r²SCAN+U gives Ag$_2$CuF$_4$ in No. 65 a ΔH$_f$ of -1.44 eV/atom.

r²SCAN predicts that BaBe$_2$H$_6$ in No. 15 has a ΔH$_f$ of -0.34 eV/atom.

r²SCAN predicts that Mg$_5$AgAl in No. 15 has a ΔH$_f$ of -0.01 eV/atom.

r²SCAN gives Y$_2$CuAu$_3$Ga$_4$ in No. 115 a ΔH$_f$ of -0.63 eV/atom.

r²SCAN+rVV10 gives Y$_5$Bi$_4$Sb in No. 87 a ΔH$_f$ of -1.19 eV/atom.

r²SCAN+rVV10 predicts that Fr$_2$Pd$_3$S$_4$ in No. 69 has a ΔH$_f$ of -0.87 eV/atom.

r²SCAN+rVV10 predicts that C$_{18}$H$_{17}$N$_3$O in No. 11 has a ΔH$_f$ of -0.08 eV/atom.

r²SCAN+rVV10 predicts that Y$_7$Bi$_4$ in No. 12 has a ΔH$_f$ of -0.82 eV/atom.

r²SCAN+rVV10 predicts that Fr$_2$NbAt$_6$ in No. 139 has a ΔH$_f$ of -0.91 eV/atom.

r²SCAN predicts that Hf3NiGe3 in C2/m has a ΔH$_f$ of -0.72 eV/atom.

r²SCAN gives CaPd$_6$In$_5$ in No. 65 a ΔH$_f$ of -0.62 eV/atom.

r²SCAN gives KAg$_2$(CO$_3$)$_2$ in No. 2 a ΔH$_f$ of -1.14 eV/atom.

r²SCAN predicts that Mn5Si in C2/m has a ΔH$_f$ of -0.13 eV/atom.

r²SCAN predicts that MgCo$_4$Sn$_6$ in No. 121 has a ΔH$_f$ of 0.02 eV/atom.

r²SCAN gives LiNpN$_2$ in No. 141 a ΔH$_f$ of -1.27 eV/atom.

r²SCAN gives Eu$_2$NiPdGa$_4$ in No. 38 a ΔH$_f$ of -0.62 eV/atom.

r²SCAN gives NiPdZn$_2$ in No. 123 a ΔH$_f$ of -0.40 eV/atom.

r²SCAN gives HfZrAs2 in P-3m1 a ΔH$_f$ of -1.24 eV/atom.

r²SCAN gives Zr$_4$GaSnN$_2$ in No. 187 a ΔH$_f$ of -1.24 eV/atom.

r²SCAN+rVV10 gives C$_{16}$H$_{12}$BrN in No. 5 a ΔH$_f$ of 0.07 eV/atom.

r²SCAN+rVV10 gives C$_{20}$H$_{20}$CuF$_6$N$_4$P in No. 82 a ΔH$_f$ of -0.42 eV/atom.

r²SCAN+rVV10 predicts that Ba$_3$AlSe$_4$Cl in No. 62 has a ΔH$_f$ of -2.19 eV/atom.

r²SCAN gives Pu$_2$Ru$_2$CP$_2$ in No. 12 a ΔH$_f$ of -0.91 eV/atom.

r²SCAN gives Ca$_2$Au$_5$Si in No. 107 a ΔH$_f$ of -0.54 eV/atom.